DFT results

HCHO* dissociation to CH₂* + O* at the (10-11) surface of ruthenium was studied in harmonic transition-state theory on RPBE//rev-vdW-DF2, where its log10 of the forward rate constant in s⁻¹ (200 °C) equals 6.4, its log10 of the forward rate constant in s⁻¹ (300 °C) equals 7.6, its log10 of the forward rate constant in s⁻¹ (400 °C) equals 8.5, its log10 of the backward rate constant in s⁻¹ (300 °C, per site at unit coverages) equals -1.4 and its log10 of the reaction probability per collision from the gas (300 °C) equals -1.0.
the loss of one Cl atom from adsorbed AlH₃Cl to the Al/Ni-terminated NiAl(110) surface, leaving AlH₃* and Cl* was studied in harmonic transition-state theory on RPBE//rev-vdW-DF2 (remark: no saddle was found on the path), where its log10 of the forward rate constant in s⁻¹ (200 °C) equals 4.6, its log10 of the forward rate constant in s⁻¹ (300 °C) equals 6.2 and its log10 of the forward rate constant in s⁻¹ (400 °C) equals 7.3.
the reaction Si3H8* → SiH3SiH2* + SiH3* on Si-terminated tetragonal MoSi2(112) was studied in harmonic transition-state theory on rev-vdW-DF2 (remark: this method missed its lab check on barriers), where its log10 of the forward rate constant in s⁻¹ (200 °C) equals 6.6, its log10 of the forward rate constant in s⁻¹ (300 °C) equals 7.5, its log10 of the forward rate constant in s⁻¹ (400 °C) equals 8.2, its log10 of the backward rate constant in s⁻¹ (300 °C, per site at unit coverages) equals -3.9 and its log10 of the reaction probability per collision from the gas (300 °C) equals -4.5.
Within harmonic transition-state theory on r²SCAN+rVV10//rev-vdW-DF2, HCN* dissociation to CN* + H* at the (211) surface of rhodium (remark: the same calculation in rev-vdW-DF2 missed its lab check on barriers; the slab's lower magnetic state isn't used) is found to have a log10 of the forward rate constant in s⁻¹ (200 °C) of 11.0, a log10 of the forward rate constant in s⁻¹ (300 °C) of 11.4, a log10 of the forward rate constant in s⁻¹ (400 °C) of 11.8, a log10 of the backward rate constant in s⁻¹ (300 °C, per site at unit coverages) of 6.2 and a log10 of the reaction probability per collision from the gas (300 °C) of 0.0.
Within harmonic transition-state theory on RPBE//rev-vdW-DF2, the reaction Al(N(CH3)2)F2* → AlF2* + N(CH3)2* on Al-terminated γ-TiAl(110) is found to have a log10 of the forward rate constant in s⁻¹ (200 °C) of 3.6, a log10 of the forward rate constant in s⁻¹ (300 °C) of 5.4, a log10 of the forward rate constant in s⁻¹ (400 °C) of 6.6, a log10 of the backward rate constant in s⁻¹ (300 °C, per site at unit coverages) of 9.2 and a log10 of the reaction probability per collision from the gas (300 °C) of -0.1.
Within harmonic transition-state theory on r²SCAN+rVV10//rev-vdW-DF2, the reaction SiI3CH3* → CH3* + SiI3* on Si-terminated Mo3Si(110) (remark: the same calculation in rev-vdW-DF2 missed its lab check on barriers) is found to have a log10 of the forward rate constant in s⁻¹ (200 °C) of -6.5, a log10 of the forward rate constant in s⁻¹ (300 °C) of -3.1, a log10 of the forward rate constant in s⁻¹ (400 °C) of -0.7, a log10 of the backward rate constant in s⁻¹ (300 °C, per site at unit coverages) of -4.2 and a log10 of the reaction probability per collision from the gas (300 °C) of -2.7.
Within harmonic transition-state theory on RPBE//rev-vdW-DF2, SiHF₂(ads) → SiHF(ads) + F(ads) on Si-terminated NbSi₂(10-12) is found to have a log10 of the forward rate constant in s⁻¹ (200 °C) of 7.8, a log10 of the forward rate constant in s⁻¹ (300 °C) of 8.6 and a log10 of the forward rate constant in s⁻¹ (400 °C) of 9.1.
surface decomposition of SiBr₂* to SiBr* + Br* on the Si termination of tetragonal-phase WSi₂(112) was studied in harmonic transition-state theory on RPBE//rev-vdW-DF2, where its log10 of the forward rate constant in s⁻¹ (200 °C) equals 10.5, its log10 of the forward rate constant in s⁻¹ (300 °C) equals 10.8, its log10 of the forward rate constant in s⁻¹ (400 °C) equals 11.1, its log10 of the backward rate constant in s⁻¹ (300 °C, per site at unit coverages) equals 6.9 and its log10 of the reaction probability per collision from the gas (300 °C) equals 0.0.
Within harmonic transition-state theory on r²SCAN+rVV10//rev-vdW-DF2, the loss of one H atom from adsorbed CH₃N to the Hf/N-terminated HfN(100) surface, leaving CH₂N* and H* (remark: the same calculation in rev-vdW-DF2 missed its lab check on barriers; the program warned about an electronic state) is found to have a log10 of the forward rate constant in s⁻¹ (200 °C) of 8.4, a log10 of the forward rate constant in s⁻¹ (300 °C) of 9.0, a log10 of the forward rate constant in s⁻¹ (400 °C) of 9.5 and a log10 of the backward rate constant in s⁻¹ (300 °C, per site at unit coverages) of 7.9.
Ti(C₂H₅)(CH₃)Cl₂(ads) → Ti(CH₃)Cl₂(ads) + C₂H₅(ads) on Al₃Ti(110) with Al termination was studied in harmonic transition-state theory on rev-vdW-DF2 (remark: this method missed its lab check on barriers), where its log10 of the forward rate constant in s⁻¹ (200 °C) equals 8.0, its log10 of the forward rate constant in s⁻¹ (300 °C) equals 9.1, its log10 of the forward rate constant in s⁻¹ (400 °C) equals 9.9 and its log10 of the backward rate constant in s⁻¹ (300 °C, per site at unit coverages) equals 10.0.
the reaction cyclo[CH2CH2CH2CHCH]* → cyclo[CH2CH2CHCHCH]* + H* on Si-terminated PtSi(011) (axes b < a < c) was studied in harmonic transition-state theory on rev-vdW-DF2 (remark: this method missed its lab check on barriers; no saddle, as the path falls straight to the products), where its log10 of the forward rate constant in s⁻¹ (200 °C) equals 2.2, its log10 of the forward rate constant in s⁻¹ (300 °C) equals 4.1, its log10 of the forward rate constant in s⁻¹ (400 °C) equals 5.5, its log10 of the backward rate constant in s⁻¹ (300 °C, per site at unit coverages) equals 2.9 and its log10 of the reaction probability per collision from the gas (300 °C) equals 0.0.
Within harmonic transition-state theory on RPBE//rev-vdW-DF2, the reaction chd* → cyclo[CH2CHCHCHCHCH]* + H* on Mo(110) precovered with 10.7 H per nm² (1.12 nm² cell, chd: 1,3-cyclohexadiene) (remark: may be too fast, as any rise to the separated fragments isn't counted) is found to have a log10 of the forward rate constant in s⁻¹ (200 °C) of 11.1, a log10 of the forward rate constant in s⁻¹ (300 °C) of 11.5 and a log10 of the forward rate constant in s⁻¹ (400 °C) of 11.7.
Within harmonic transition-state theory on RPBE//rev-vdW-DF2, Co(CO)₃(NO)* → Co(CO)₃* + NO* on Al/Co-terminated CoAl(110) (remark: the program warned about an electronic state; no saddle was found on the path) is found to have a log10 of the forward rate constant in s⁻¹ (200 °C) of 12.4, a log10 of the forward rate constant in s⁻¹ (300 °C) of 12.6, a log10 of the forward rate constant in s⁻¹ (400 °C) of 12.8, a log10 of the backward rate constant in s⁻¹ (300 °C, per site at unit coverages) of 3.2 and a log10 of the reaction probability per collision from the gas (300 °C) of 0.0.
the reaction Al(CH3CH(CH2)CH3)F2* → AlF2* + CH3CH(CH2)CH3* on Al/Ir-terminated IrAl(110) was studied in harmonic transition-state theory on r²SCAN+rVV10//rev-vdW-DF2 (remark: the same calculation in rev-vdW-DF2 missed its lab check on barriers; an earlier saddle may be higher; no saddle was found on the path), where its log10 of the forward rate constant in s⁻¹ (200 °C) equals 11.7, its log10 of the forward rate constant in s⁻¹ (300 °C) equals 12.0, its log10 of the forward rate constant in s⁻¹ (400 °C) equals 12.3, its log10 of the backward rate constant in s⁻¹ (300 °C, per site at unit coverages) equals 9.2 and its log10 of the reaction probability per collision from the gas (300 °C) equals 0.0.
Within harmonic transition-state theory on rev-vdW-DF2, CH₃N(CH₃)CH₂C(CH₃)(O)O* + O* → CH₃N(CH₃)CHC(CH₃)(O)O* + OH* on Cu(111) (remark: this method missed its lab check on barriers) is found to have a log10 of the forward rate constant in s⁻¹ (200 °C, per site at unit coverages) of 4.8, a log10 of the forward rate constant in s⁻¹ (300 °C, per site at unit coverages) of 6.5, a log10 of the forward rate constant in s⁻¹ (400 °C, per site at unit coverages) of 7.7 and a log10 of the backward rate constant in s⁻¹ (300 °C, per site at unit coverages) of 5.7.
Within harmonic transition-state theory on RPBE//rev-vdW-DF2, SiF₂N(CH₃)₂(ads) → SiFN(CH₃)₂(ads) + F(ads) on Si-terminated NiSi₂(111) is found to have a log10 of the forward rate constant in s⁻¹ (200 °C) of 4.6, a log10 of the forward rate constant in s⁻¹ (300 °C) of 6.1, a log10 of the forward rate constant in s⁻¹ (400 °C) of 7.1 and a log10 of the backward rate constant in s⁻¹ (300 °C, per site at unit coverages) of 5.0.
the loss of one H atom from adsorbed CH₂CNH to the Ni/Si-terminated NiSi(111) surface, leaving CH₂CN* and H* was studied in harmonic transition-state theory on RPBE//rev-vdW-DF2 (remark: the surface itself rearranges), where its log10 of the forward rate constant in s⁻¹ (200 °C) equals -2.3, its log10 of the forward rate constant in s⁻¹ (300 °C) equals 0.4, its log10 of the forward rate constant in s⁻¹ (400 °C) equals 2.4, its log10 of the backward rate constant in s⁻¹ (300 °C, per site at unit coverages) equals -1.4 and its log10 of the reaction probability per collision from the gas (300 °C) equals -3.9.
Within harmonic transition-state theory on r²SCAN+rVV10//rev-vdW-DF2, the reaction CH3C(CH2)OH* → CH3C(CH)OH* + H* on Ir(211) (remark: the same calculation in rev-vdW-DF2 missed its lab check on barriers) is found to have a log10 of the forward rate constant in s⁻¹ (200 °C) of 11.4, a log10 of the forward rate constant in s⁻¹ (300 °C) of 11.8, a log10 of the forward rate constant in s⁻¹ (400 °C) of 12.0, a log10 of the backward rate constant in s⁻¹ (300 °C, per site at unit coverages) of 6.6 and a log10 of the reaction probability per collision from the gas (300 °C) of 0.0.
CHOH* → CH* + OH* on Co/Si-terminated CoSi(100) was studied in harmonic transition-state theory on r²SCAN+rVV10//rev-vdW-DF2 (remark: the same calculation in rev-vdW-DF2 missed its lab check on barriers; the slab's lower magnetic state isn't used), where its log10 of the forward rate constant in s⁻¹ (200 °C) equals 5.2, its log10 of the forward rate constant in s⁻¹ (300 °C) equals 6.6 and its log10 of the forward rate constant in s⁻¹ (400 °C) equals 7.5.
the reaction AlH3(N(CH3)3)* → AlH2(N(CH3)3)* + H* on Al-terminated θ-CuAl2(001) was studied in harmonic transition-state theory on RPBE//rev-vdW-DF2, where its log10 of the forward rate constant in s⁻¹ (200 °C) equals 6.9, its log10 of the forward rate constant in s⁻¹ (300 °C) equals 8.0, its log10 of the forward rate constant in s⁻¹ (400 °C) equals 8.9, its log10 of the backward rate constant in s⁻¹ (300 °C, per site at unit coverages) equals 9.3 and its log10 of the reaction probability per collision from the gas (300 °C) equals -1.2.
Within harmonic transition-state theory on RPBE//rev-vdW-DF2, the step RuF₂* + H* → RuF* + HF* on the Ru/Si-terminated (110) facet of RuSi in the CsCl structure is found to have a log10 of the forward rate constant in s⁻¹ (200 °C, per site at unit coverages) of 7.5, a log10 of the forward rate constant in s⁻¹ (300 °C, per site at unit coverages) of 8.5, a log10 of the forward rate constant in s⁻¹ (400 °C, per site at unit coverages) of 9.2 and a log10 of the backward rate constant in s⁻¹ (300 °C, per site at unit coverages) of 3.5.
Within harmonic transition-state theory on optB88-vdW//rev-vdW-DF2, the reaction SiCl2* → SiCl* + Cl* on Si-terminated IrSi(011) (axes b < a < c) (remark: the same calculation in rev-vdW-DF2 missed its lab check on barriers) is found to have a log10 of the forward rate constant in s⁻¹ (200 °C) of 8.9, a log10 of the forward rate constant in s⁻¹ (300 °C) of 9.6, a log10 of the forward rate constant in s⁻¹ (400 °C) of 10.1, a log10 of the backward rate constant in s⁻¹ (300 °C, per site at unit coverages) of 9.4 and a log10 of the reaction probability per collision from the gas (300 °C) of 0.0.
Within harmonic transition-state theory on rev-vdW-DF2, the reaction SiF2I* → SiFI* + F* on Ni-terminated δ-Ni2Si(100) (axes b < a < c) (remark: this method missed its lab check on barriers; a bond is so stretched that an adsorbate may be little more than its pieces) is found to have a log10 of the forward rate constant in s⁻¹ (200 °C) of -0.2, a log10 of the forward rate constant in s⁻¹ (300 °C) of 2.0 and a log10 of the forward rate constant in s⁻¹ (400 °C) of 3.6.
the reaction Ta(NH2)Cp(CO)* → Ta(NH2)(Cp)* + CO* on N-terminated ε-TaN(10-11) was studied in harmonic transition-state theory on optB88-vdW//rev-vdW-DF2 (remark: the same calculation in rev-vdW-DF2 missed its lab check on barriers), where its log10 of the forward rate constant in s⁻¹ (200 °C) equals -3.5, its log10 of the forward rate constant in s⁻¹ (300 °C) equals -0.5, its log10 of the forward rate constant in s⁻¹ (400 °C) equals 1.5 and its log10 of the backward rate constant in s⁻¹ (300 °C, per site at unit coverages) equals 5.9.
Al(N(CH₃)₃)(ads) → Al(ads) + N(CH₃)₃(ads) on Ni(111) was studied in harmonic transition-state theory on r²SCAN+rVV10//rev-vdW-DF2 (remark: the same calculation in rev-vdW-DF2 missed its lab check on barriers), where its log10 of the forward rate constant in s⁻¹ (200 °C) equals 2.9, its log10 of the forward rate constant in s⁻¹ (300 °C) equals 4.7, its log10 of the forward rate constant in s⁻¹ (400 °C) equals 6.0 and its log10 of the backward rate constant in s⁻¹ (300 °C, per site at unit coverages) equals 7.5.
COH* → OH* + C* on Si-terminated Mo₅Si₃(110) was studied in harmonic transition-state theory on rev-vdW-DF2 (remark: this method missed its lab check on barriers), where its log10 of the forward rate constant in s⁻¹ (200 °C) equals 0.2, its log10 of the forward rate constant in s⁻¹ (300 °C) equals 2.3, its log10 of the forward rate constant in s⁻¹ (400 °C) equals 3.9 and its log10 of the backward rate constant in s⁻¹ (300 °C, per site at unit coverages) equals 0.3.
Within harmonic transition-state theory on RPBE//rev-vdW-DF2, SiFI₃(ads) → SiFI₂(ads) + I(ads) on Si-terminated TaSi₂(10-12) (remark: the reactant is unbound in this method, so this means little) is found to have a log10 of the forward rate constant in s⁻¹ (200 °C) of 9.6, a log10 of the forward rate constant in s⁻¹ (300 °C) of 10.1 and a log10 of the forward rate constant in s⁻¹ (400 °C) of 10.5.
Within harmonic transition-state theory on optB88-vdW//rev-vdW-DF2, the reaction Al(CH3)ClI* → Al(CH3)Cl* + I* on Al-terminated Al3Ta(110) (remark: the same calculation in rev-vdW-DF2 missed its lab check on barriers) is found to have a log10 of the forward rate constant in s⁻¹ (200 °C) of 9.1, a log10 of the forward rate constant in s⁻¹ (300 °C) of 9.7, a log10 of the forward rate constant in s⁻¹ (400 °C) of 10.2, a log10 of the backward rate constant in s⁻¹ (300 °C, per site at unit coverages) of 11.7 and a log10 of the reaction probability per collision from the gas (300 °C) of 0.0.
the reaction CH2NH* → CHNH* + H* on Si-terminated CoSi2(111) was studied in harmonic transition-state theory on r²SCAN+rVV10//rev-vdW-DF2 (remark: the same calculation in rev-vdW-DF2 missed its lab check on barriers), where its log10 of the forward rate constant in s⁻¹ (200 °C) equals 4.7, its log10 of the forward rate constant in s⁻¹ (300 °C) equals 6.2, its log10 of the forward rate constant in s⁻¹ (400 °C) equals 7.3, its log10 of the backward rate constant in s⁻¹ (300 °C, per site at unit coverages) equals 4.8 and its log10 of the reaction probability per collision from the gas (300 °C) equals 0.0.
Within harmonic transition-state theory on optB88-vdW//rev-vdW-DF2, the reaction Al(N(CH3)2)* → Al* + N(CH3)2* on Al/Rh-terminated RhAl(110) (remark: the same calculation in rev-vdW-DF2 missed its lab check on barriers) is found to have a log10 of the forward rate constant in s⁻¹ (200 °C) of -0.7, a log10 of the forward rate constant in s⁻¹ (300 °C) of 1.4, a log10 of the forward rate constant in s⁻¹ (400 °C) of 2.9 and a log10 of the backward rate constant in s⁻¹ (300 °C, per site at unit coverages) of 10.0.
Within harmonic transition-state theory on r²SCAN+rVV10//rev-vdW-DF2, the reaction HCN* → CN* + H* on N/Ti-terminated TiN(100) (remark: the same calculation in rev-vdW-DF2 missed its lab check on barriers) is found to have a log10 of the forward rate constant in s⁻¹ (200 °C) of 6.0, a log10 of the forward rate constant in s⁻¹ (300 °C) of 7.5, a log10 of the forward rate constant in s⁻¹ (400 °C) of 8.5, a log10 of the backward rate constant in s⁻¹ (300 °C, per site at unit coverages) of 4.7 and a log10 of the reaction probability per collision from the gas (300 °C) of -1.5.
the reaction SiBr* + H* → HBr* + Si* on Si-terminated TiSi(210) (axes b < c < a) was studied in harmonic transition-state theory on optB88-vdW//rev-vdW-DF2 (remark: the same calculation in rev-vdW-DF2 missed its lab check on barriers; only an estimate, as no saddle converged), where its log10 of the forward rate constant in s⁻¹ (200 °C, per site at unit coverages) equals 1.0, its log10 of the forward rate constant in s⁻¹ (300 °C, per site at unit coverages) equals 3.3, its log10 of the forward rate constant in s⁻¹ (400 °C, per site at unit coverages) equals 4.9 and its log10 of the backward rate constant in s⁻¹ (300 °C, per site at unit coverages) equals 11.8.